{"compound": "clean bixbyite In2O3(111)", "system": "reaction In(tfac)* + Htfac(g) → In(tfac)2* + H* (on O) (tfac = trifluoroacetylacetonate) at a top In atom (originally bonded to 5 O), surface unit cell of 1.78 nm²", "method": "r2SCAN+rVV10", "remark": "not checked against measurements; a state may be metastable", "reaction energy of the ligand's uptake [eV]": -1.56}
{"compound": "neutral He atom interacting with a neutral Mg atom in vacuum", "system": "lowest-energy electronic solution found, classical scattering integral over the repulsive part of the pair potential, energy as E_CM", "method": "scalar-relativistic CCSD(T)", "remark": "not checked against measurements", "momentum-transfer cross section (at 100 eV) [Å²]": 1.08, "momentum-transfer cross section (at 300 eV) [Å²]": 0.407, "momentum-transfer cross section (at 1000 eV) [Å²]": 0.122, "momentum-transfer cross section (at 3000 eV) [Å²]": 0.0347}
{"compound": "rutile TiO2 with 1 Mg for Ti and 1 O vacancy in 16 formula units", "system": "lowest arrangement found, stress-free, space group Cm, the ideal rutile cell's axes a ≤ b", "method": "DFT (LDA)", "remark": "the same calculation in PBEsol on the r2SCAN+rVV10 structure missed its lab check", "optical permittivity along a": 6.68, "optical permittivity along b": 6.68, "optical permittivity along c": 7.97}
{"compound": "H-passivated Si(111) surface with one H bonded to each top-layer Si", "system": "band of the antisymmetric deformation of CH3 bonded to N (the higher in wavenumber of 2 such; 3 modes per cell) at the reacting site after the step Si-H* + Hf(NEtMe)4 → Si-Hf(NEtMe)3* + HNEtMe, 1.2 nm² supercell", "method": "DFT-PBEsol", "remark": "not checked against measurements; the product may have lower forms; rough, from few k-points", "infrared intensity (per cell, summed over both in-plane directions) [km/mol]": 40}
{"compound": "the gas-phase addition VOCl3 + HCl → V(OH)Cl4", "method": "ωB97M-V//ωB97X-D3(BJ)", "Eckart tunneling factor at the highest transition state (100 °C)": 1.4, "Eckart tunneling factor at the highest transition state (200 °C)": 1.3, "Eckart tunneling factor at the highest transition state (300 °C)": 1.2, "Eckart tunneling factor at the highest transition state (400 °C)": 1.1}
{"compound": "Pd2Zn", "space_group": "Pnma", "system": "r2SCAN structure, axes b < a < c", "method": "r2SCAN + Boltzmann transport with a constant relaxation time", "remark": "this method missed its lab check on Hall coefficients for a constant mean free path", "ordinary weak-field Hall coefficient at 295 K (negative if electron-like) (field along a) [×10⁻¹⁰ m³/C]": -3.26, "ordinary weak-field Hall coefficient at 295 K (negative if electron-like) (field along b) [×10⁻¹⁰ m³/C]": -1.73, "ordinary weak-field Hall coefficient at 295 K (negative if electron-like) (field along c) [×10⁻¹⁰ m³/C]": 0.386, "ordinary weak-field Hall coefficient at 295 K (negative if electron-like) (averaged over directions) [×10⁻¹⁰ m³/C]": -1.53}
{"compound": "gaseous ReI2", "system": "name: rhenium diiodide", "method": "binary-encounter-Bethe (BEB) theory on Hartree-Fock orbitals with an ωB97M-V threshold", "remark": "not checked against measurements; Hartree-Fock's electronic state may differ from DFT's", "electron-impact ionization rate coefficient (Maxwellian electrons, kT = 2 eV) [m³/s]": 8.7e-16, "electron-impact ionization rate coefficient (Maxwellian electrons, kT = 3 eV) [m³/s]": 6e-15, "electron-impact ionization rate coefficient (Maxwellian electrons, kT = 5 eV) [m³/s]": 3.3e-14, "electron-impact ionization rate coefficient (Maxwellian electrons, kT = 10 eV) [m³/s]": 1.4e-13}
{"compound": "sphalerite-type GaN with 2.08% Be occupancy of the cation sites and 2.08% O occupancy of the anion sites", "system": "no applied stress, one SQS realization with cell contents Ga47BeN47O", "method": "DFT-PBEsol", "remark": "not checked against measurements", "lattice constant a [Å]": 4.489}
{"compound": "SiC", "space_group": "No. 216", "system": "primary C recoil, 184-atom simulation box at 0 K, individual trajectory at recoil energy 20.6 eV, 4 bonded Si neighbours, impulse along [0.17 -1 0.01] at 48° to the direction towards one of them, C atom 4.3 Å forward along the recoil axis and 0.7 Å off it", "method": "r2SCAN molecular dynamics", "kinetic energy of the struck atom (at 25.39 fs) [eV]": 1.60, "kinetic energy of the struck atom (at 35.58 fs) [eV]": 0.08, "kinetic energy of the struck atom (at 54.04 fs) [eV]": 0.13, "kinetic energy of the struck atom (at 81.94 fs) [eV]": 0.31, "kinetic energy of the struck atom (at 120.74 fs) [eV]": 0.20, "kinetic energy of the struck atom (at 180.21 fs) [eV]": 0.15}
{"compound": "reactant-side complex (CH3CH2OH + SiCl(OSiH3)3 → HCl + Si(OSiH3)3(OCH2CH3), gas phase)", "system": "singlet; second reactant: a molecular model of a chloride; surface modeled: silica", "method": "PW6B95-D3(BJ)//ωB97X-D3(BJ)", "remark": "not checked against measurements", "enthalpy at 298 K relative to the separated reactants [kJ/mol]": -30.3}
{"compound": "the reaction NH3* + Cl* → NH2* + HCl* on Mo(110) precovered with 8.9 Cl per nm²", "system": "1.12 nm² cell", "method": "r2SCAN+rVV10//rev-vdW-DF2", "remark": "not checked against measurements; the layer rearranges into a higher form than its reference, and a lower one may exist", "reaction energy (each species adsorbed separately) [eV]": 0.92}
{"compound": "hydroxylated monoclinic ZrO2(-111), with 4.5 bridging OH per nm²", "system": "etch step HCl(g) → Cl (on 1 Zr) + H (on 1 O) (HCl splitting its H-Cl bond, starting over Zr and O), 1.33 nm² supercell", "method": "HSE06-D3(BJ)//r2SCAN+rVV10", "computed gap of the thin slab with its surface states (before the step) [eV]": 5.54, "highest occupied level of the slab (before the step, relative to vacuum) [eV]": -7.23, "lowest unoccupied level of the slab (before the step, relative to vacuum) [eV]": -1.69, "computed gap of the thin slab with its surface states (with the products adsorbed) [eV]": 5.52}
{"compound": "Co(CO)3(NO)/SiCl4/H2 thermal ALD of CoSi (dosed in that order) on Co/Si-terminated CoSi(100)", "system": "doses: 10 Pa for 2 s then 100 Pa for 10 s then 100 Pa for 10 s, with 5 s purges", "method": "a mean-field microkinetic model on r2SCAN+rVV10//rev-vdW-DF2 (worse than guessing on published processes)", "remark": "this model missed its lab check; growth from the precursor alone may be false; the model has no sink for the precursor's carbon, so any that stays limits growth; saturation is unsure, as dense layers rebuild the surface; the slab's lower magnetic state isn't used; self-limited growth, off the film's composition, with solid SiO2 favoured", "net Co growth per cycle (200 °C) [atoms/nm²]": 4.2, "net Si growth per cycle (200 °C) [atoms/nm²]": 0.25}
{"compound": "gas-phase reaction CH3CH2SH + Si(O)(OSiH3)3 → CH2CH2SH + Si(OH)(OSiH3)3", "system": "second reactant: a molecular model of a non-bridging oxygen, which is an Si-O radical; surface modeled: silica", "method": "transition-state theory with Eckart tunneling on r2SCAN-D4//ωB97X-D3(BJ)", "remark": "not checked against measurements; overstated, as the saddle lies below the reactants", "log10 of the rate constant in cm³ molecule⁻¹ s⁻¹ (100 °C, high-pressure limit)": -12.3, "log10 of the rate constant in cm³ molecule⁻¹ s⁻¹ (200 °C, high-pressure limit)": -13.3, "log10 of the rate constant in cm³ molecule⁻¹ s⁻¹ (300 °C, high-pressure limit)": -13.9, "log10 of the rate constant in cm³ molecule⁻¹ s⁻¹ (400 °C, high-pressure limit)": -14.2}
{"compound": "clean Ru(0001)", "system": "octylphosphonic acid adsorbed, 1.57 nm² surface unit cell", "method": "transition-state theory on rev-vdW-DF2//r2SCAN+rVV10", "remark": "this method missed its lab check on desorption; crowded by its periodic images", "Arrhenius activation energy of molecular desorption (250 °C) [eV]": 1.91, "log10 of the rate constant of molecular desorption in s⁻¹ (150 °C)": -2.5, "log10 of the rate constant of molecular desorption in s⁻¹ (250 °C)": 1.9, "log10 of the rate constant of molecular desorption in s⁻¹ (350 °C)": 4.9, "log10 of the rate constant of molecular desorption in s⁻¹ (450 °C)": 7.0}
{"compound": "Si3Ge:Al (P-4m2, [Al] = 7.5×10²⁰ cm⁻³, 6.25% of Ge sites)", "system": "ordered alloy supercell, periodic charge-neutral doping, pristine r2SCAN lattice constants, SOC not included", "method": "LAK on r2SCAN geometries", "remark": "not checked against measurements", "shift of the valence band edge on doping (aligned at the host's cores) [eV]": 0.106, "spectral weight kept by the valence band edge [%]": 96, "share of the valence band edge on Al [%]": 2.5, "shift of the conduction band edge on doping (aligned at the host's cores) [eV]": 0.075, "spectral weight kept by the conduction band edge [%]": 96, "share of the conduction band edge on Al [%]": 1.2}